Calculated properties

Crystal	Symmetry	System	Functional	Remark	Result
reaction of the F⁻ anion with YCl₂(H₂O)–OY(OH)₂(H₂O) (model compound for Y₂O₃) that cleaves the Y–O linkage in water	-	3 further explicit waters, etchant at 1 mol/L, a path on which the metal first binds the new group	ωB97M-V/SMD//B3LYP-D4	this method missed its lab check; includes the metal's uptake of water; the metal may hold too few waters; forms with a further bridge, which can be much lower, were left out	E_elec(TS2, Y–O breaking and H transfer) − E_elec(separated reactants) -136.2 kJ mol⁻¹; electronic energy of the post-reactive complex measured from the reactants at infinite separation -161.0 kJ mol⁻¹
InGaZnO₄ (amorphous, surface OH: 6.9 nm⁻²)	-	band of the In-O stretch of OH bonded to Ga and In (mixed with the Ga-O stretch of OH bonded to Ga and In; one mode per cell) at the reacting site before the step O-H* + O-AlMe2* → (O)2AlMe* + CH4 (earlier: AlMe3 monomer binds at O-H and loses Me as CH4), 1.2 nm² cell	r2SCAN+rVV10	one small patch, and a learned potential made the glass; noisy force constants	Cartesian harmonic force constant k coupling the two atoms along their bond 9.3 eV/Å²
chlorinated α-Al2O3(0001), with 5.1 terminal Cl and 5.1 bridging OH per nm²	-	recoil ejection of Cl from the surface, kick along the outward normal to the Cl atom, which has 1 Cl-Al bond to the surface and is outermost, 1.37 nm² cell at 0 K	PBEsol on r2SCAN geometries	not checked against measurements	vertical dissociation energy for removing a neutral chlorine atom at fixed geometry 5.51 eV
bond scission in adsorbed CH₃C(CH₂)N yielding CH₃C(CH)N* + H* on the Ni/Si termination of NiSi(010) (Miller indices for b < a < c)	-	-	harmonic transition-state theory on r2SCAN+rVV10//rev-vdW-DF2	the same calculation in rev-vdW-DF2 missed its lab check on barriers	log₁₀ of the forward rate constant kf (s⁻¹) at 200 °C 1.0; log₁₀ of the forward rate constant kf (s⁻¹) at 300 °C 3.2; log₁₀ of the forward rate constant kf (s⁻¹) at 400 °C 4.7; 300 °C reverse rate constant per site at unit coverages, log10(k/s⁻¹) 2.6
polar orthorhombic (Pca21) HfO2 with Mg on 3.12% of the cation sites and Ta on 6.25% of the cation sites	-	stress-free, one quasi-random Hf29Ta2MgO64 cell, uniform polarization reversal with the polar and spacer layers swapping roles	DFT-r2SCAN	the same calculation in r2SCAN+rVV10 missed its lab check; real films switch at far lower fields	Ec,int from the path's maximum slope, forward direction 16.9 MV/cm; intrinsic Ec from the steepest slope of the path (backward) 21.3 MV/cm
a regular Si atom (as a self-trapping site) near the interface of SiO2 on Si3N4	-	5.4 Å into the amorphous Si3N4 from interface 1, at a site bonded to 4 N	HISS	one site in one model; shallow levels aren't counted; the carrier is trapped on other atoms nearby	stable charge state at the VBM of amorphous Si₃N₄ 0.00 e; stable charge state with the Fermi level at the conduction band minimum of a-Si₃N₄ -2 e
AlRh	Pm-3m, #221	Al-site Cd	DFT-r2SCAN	not checked against measurements	solution energy of Cd relative to bulk Cd and bulk Al 2.09 eV
wurtzite AlN	-	Al-site Ag, charge 0, spin 1, about C1 symmetry, nucleus: Al with 4 N at 1.87 to 1.89 Å, 1.87 Å from the atom with the most spin, the higher in axial coupling's size of 2 such	PBEsol on HSE06 geometries	the isotropic part lacks core polarization	²⁷Al isotropic hyperfine coupling constant -7.72 MHz; axial part b of the aluminum-27 hyperfine interaction (A∥ = A_iso + 2b) 0.47 MHz
4-layer stack of GaSe in AbbA CaaC BccB CbbC stacking	-	sites lettered from the bottom, anions in capitals	DFT (LDA)	not checked against measurements	valence band edge Ev relative to the vacuum above the top surface -5.311 eV; E_CBM w.r.t. the vacuum above the top surface -4.111 eV
Ge(111), with one H on each top Ge atom	-	etch step (*Ge)SiH3 + H2O(g) → *GeH + SiH3(OH)(g) (H2O breaking the last Si-Ge back bond), 1.25 nm² cell	RPBE//r2SCAN+rVV10	r2SCAN+rVV10 missed its lab check on barriers	energy barrier from the adsorbed reactants to the transition state 1.19 eV; transition-state energy relative to the separated reactants 1.36 eV; reverse activation energy relative to the adsorbed products 1.65 eV; max(E_later − E_earlier) over all pairs of states on the reaction pathway, desorption included 1.36 eV
clean (0001) surface of cobalt	-	C atom (bonded to H and 2 C, and to 2 Co of the surface; one of 2 alike) of intact adsorbed thiophene, coverage 1.19 per nm²	r2SCAN ΔSCF on r2SCAN+rVV10 geometries	not checked against measurements; at best metastable, as a reacted form is lower	core-level C 1s binding-energy shift (relative to C bonded to H and 2 C in gaseous thiophene, after adding the adsorbate-free surface's work function) -0.83 eV; initial-state part of the C 1s shift (relative to C bonded to H and 2 C in gaseous thiophene, after adding the adsorbate-free surface's work function) 2.26 eV; final-state (screening) part of the C 1s shift (relative to C bonded to H and 2 C in gaseous thiophene, after adding the adsorbate-free surface's work function) -3.09 eV
HfSiO₄	I4₁/amd, #141	O-site N, net spin 2 μB at charge +3 and 1 μB at charge +2, in a metastable form at charge +2	DFT-r2SCAN	one charge is never the lowest (negative U); the same atoms are lower as another defect; the spin is unsure; from an extrapolated curve; such values missed their lab check	Franck–Condon shift dFC in charge state +3, from the geometry of charge state +2 1.46 eV; SHR in charge state +3, from the geometry of charge state +2 48
Hf at the Σ5 (001) twist grain boundary in bcc Mo	-	most stable site, one solute atom per 0.99 nm²	DFT-r2SCAN	-	minimum Hf-Mo distance from the solute 2.75 Å; net Bader charge of the Hf solute 1.29 e; atomic volume of the Hf solute (Voronoi) 18.3 Å³
reaction Ti(cyclo[CCHCHCHCH])(N(CH3)2)3* → Ti(N(CH3)2)3* + cyclo[CCHCHCHCH]* on Si/Ti-terminated C54-TiSi2(131) (axes a < b < c)	-	-	RPBE//rev-vdW-DF2	this method puts whole depositions too far uphill; an adsorbate's ring lies on the surface, and has nearly left its metal	reaction energy relative to isolated adsorbed species, without coadsorbate interactions -2.11 eV
amorphous indium gallium zinc oxide with an atomic ratio of In:Ga:Zn = 1:4:1	-	O atom (bonded to 1 In, 2 Ga and 1 Zn; 2.30 Å from the defect) at an O vacancy (charge +2; the missing O was bonded to 1 In, 1 Ga and 1 Zn; nearest metals Ga at 2.0 Å, Zn at 2.3 Å, In at 2.8 Å, Ga at 3.1 Å and Zn at 3.1 Å)	DFT-r2SCAN	such values missed their lab check; a learned potential made the glass; includes a lasting rearrangement of the glass	oxygen-17 quadrupolar coupling C_Q 2.44 MHz; EFG asymmetry parameter η 0.51
gas-phase dissociative electron attachment e⁻ + Se(NEtMe)2 → Se(NEtMe)⁻ + NEtMe	-	-	CCSD(T)//ωB97X-D3(BJ)	not checked against measurements	0 K thermochemical limit for the reaction 0.33 eV
monoclinic ZrO2	P21/c	Ca on Zr's site next to a vacancy of O, charge -1, spin 1/2, on the O site with 3 Zr at a mean 2.09 Å, about C1 symmetry	DFT-HSE06	-	spin population summed over all Ca atoms 0.11 electrons; spin population summed over all O atoms 0.28 electrons; spin population summed over all Zr atoms 0.61 electrons
perovskite BaTiO3 with 2 Sr for Ba and 2 Zr for Ti in 8 formula units	-	one quasi-random cell, stress-free, space group Cm, pseudocubic axes a ≤ b ≤ c	DFT-PBEsol	not checked against measurements; the cell is polar, so this may be a frozen ferroelectric's response; includes local shifts around the defects	P_ionic from formal oxidation states 23.2 μC cm⁻²
O–O-preserving pathway for Mo–N cleavage by H₂O₂(aq) in a MoO₂(OH)-NHMoO₂OH cluster representing the oxidized surface of molybdenum nitride	-	3 further explicit waters, etchant at 1 mol/L, a path on which the metal first binds the new group	B3LYP-D4/C-PCM	this method missed its lab check; the metal has fewer neighbors than in many solids, so may react far more easily than its film; the metal may hold too few waters; ωB97M-V's barriers on metals are below measured ones; forms with a further bridge, which can be much lower, were left out	rise in G at 25 °C evaluated between the same two points as the ωB97M-V barrier 6.4 kJ mol⁻¹
C interstitial at the Al₃Sc(111)/wurtzite AlN(000-1) CSL interface with N-terminated AlN	-	one solute atom per 1.16 nm², matched at 4:13 surface cells, rotated by 13.9°, AlN strained by 3.2% and 3.2%	RPBE	the same calculation in r2SCAN missed its lab check; an idealized interface, with no sites tried inside the AlN; the conductor would break within itself first; the fracture surfaces are metastable	ΔW_sep per solute atom (Rice-Wang), solute on the Al₃Sc fracture surface, negative for embrittlement 0.29 eV
dangling bond of O3≡Si• type near the SiO₂/Si₀.₇₅Ge₀.₂₅(110) interface (Si₀.₇₅Ge₀.₂₅ strained to Si)	-	4.3 Å into the amorphous SiO2 from interface 2, total charge 0, reaction: Si-H + NH3 → Si-NH2 + H2	HISS	one path at one site in one model; an end point may not be fully relaxed; may include a change elsewhere in the stack; more than one step, with one saddle converged; the path dips below its start; the reactants have a lower arrangement; not checked against measurements	forward reaction barrier 1.15 eV
InAl7N8	Cm	interstitial Pt, an ordered alloy	DFT-r2SCAN	the spin is unsure; a lower state may be missing	number of singly occupied orbitals in the +4 charge state 0.0; number of singly occupied orbitals in the +2 charge state 0.0; number of singly occupied orbitals in the +1 charge state 1; number of singly occupied orbitals in the 0 charge state 0.0; local magnetic moment on the Pt atom in charge state +1, within its PAW sphere 0.27 μB
Ir(111)/Pca2_1-Hf₀.₅Zr₀.₅O₂(111)/Ir(111) junction in short circuit	-	6 cation planes thick, ordered alloy, fcc Ir strained to fit the film, abrupt single-domain model, polarization counted from cubic fluorite, with 1/2 N added for each outermost cation at its top interface, polarized away from the top interface, planes counted from the interface that the polarization points away from	r2SCAN+rVV10	not checked against measurements	layer-averaged cation Bader charge (cation layer 1) 2.64 e; layer-averaged cation Bader charge (cation layer 2) 2.68 e; layer-averaged cation Bader charge (cation layer 3) 2.67 e; layer-averaged cation Bader charge (cation layer 4) 2.67 e; layer-averaged cation Bader charge (cation layer 5) 2.67 e; layer-averaged cation Bader charge (cation layer 6) 2.56 e
amorphous indium zinc oxide with an atomic In:Zn ratio of 2:1	-	Zn atom (bonded to 4 O; 3.49 Å from the defect) at interstitial H (charge +1; as a hydroxyl; nearest metals Zn at 2.4 Å, In at 2.6 Å, In at 2.8 Å, In at 2.8 Å and In at 3.4 Å)	DFT-r2SCAN	not checked against measurements; a learned potential made the glass; includes a lasting rearrangement of the glass; without the cell's charged background, about 0.2 eV higher per unit of positive charge; with the core hole its sign may differ	initial-state Zn 1s core-level binding energy shift relative to the Zn average in the defect-free film 0.07 eV; Zn 1s binding energy shift without final-state effects, relative to the same atom in the absence of the defect -0.05 eV
fluorinated wurtzite ZnO(10-10), with 11.9 F per nm²	-	surface O atom (bonded to 2 Zn, and to Hf of the adsorbate; 1.7 Å below the adsorbate-free surface's top heavy atom) beside intact adsorbed HfCl4, coverage 0.75 per nm²	HSE06 ΔSCF on r2SCAN+rVV10 geometries	its lab check passed, but had no case like this; the surface is metastable, as it has a lower form; at best metastable, as a reacted form is lower; a bond of the surface opens	O 1s binding energy (referenced to the vacuum level of the adsorbate-free surface, calibrated to one measured line) 537.53 eV; XPS chemical shift of O 1s from the substrate component 0.28 eV
(2×2)-O_hcp/Ru(0001) at θ_O = 0.25	-	C atom (bonded to 3 H and C; 5.1 Å above the adsorbate-free surface's top heavy atom; one of 3 alike) of intact adsorbed Mo(NtBu)2(NMe2)2, coverage 0.57 per nm²	r2SCAN ΔSCF on r2SCAN+rVV10 geometries	not checked against measurements	initial-state part of the C 1s shift (relative to C bonded to 3 H and C in gaseous Mo(NtBu)2(NMe2)2, after adding the adsorbate-free surface's work function) 1.86 eV
cubic In₂O₃	-	In-site Zr paired with In-site Zn, charge 0, on the In site with 6 O at 2.18 Å and the In site with 6 O at 2.13 to 2.23 Å, atom: Zn with 6 O at 2.10 to 2.33 Å, part of the defect	DFT-r2SCAN	-	ground-state partial charge on zinc from Bader analysis 1.37 e
one Pt adatom on the Ti(0001) surface biaxially compressed by 1.5%	-	-	DFT-PBEsol	the same calculation in r2SCAN+rVV10 missed its lab check on metal adatoms; the program warned about an electronic state	E_ads (vs. isolated atom, negative = bound) -7.925 eV
Mg_Ni substitutional defect at the Σ9 (221)[1-10] symmetric tilt GB in NiAl (CsCl type)	-	one solute atom per 0.74 nm²	RPBE	not checked against measurements	E_seg at the most stable segregation site, relative to a substitutional site in bulk NiAl (negative if bound) -0.58 eV
HfZrO4	Pc	Y on Zr's site, net spin 1 μB at charge 0 and 0 μB at charge -1	DD-r2SCAN	the same atoms are lower as another defect	configuration-coordinate difference ΔQ between the q = 0 and q = -1 equilibrium geometries 3.16 amu^½ Å; maximum atomic displacement between charge states 0 and -1 0.15 Å
zinc-blende GaAs	F-43m, #216	As-site Te paired with As-site Si, charge 0, Cs symmetry	DFT-r2SCAN	-	average Si–Ga bond length (4 bonds of the defect Si, 64-site supercell, single k-point) 2.366 Å; net spin magnetic moment 0 μB
extra oxygen atom in an interstitial position near the SiO₂/SiC(11-20) boundary (4H polytype)	-	0.8 Å into the amorphous SiO2 from interface 1, bonded to 2 Si at charge 0, bonded to 2 Si at charge -2, Fermi level at the VBM of 4H-SiC, against O2 molecules	DFT-r2SCAN	one site in one model; its rebonding leaves an atom further out short of a bond; its depth differs with its charge; not checked against measurements	defect formation energy E_f for q = -1 0.55 eV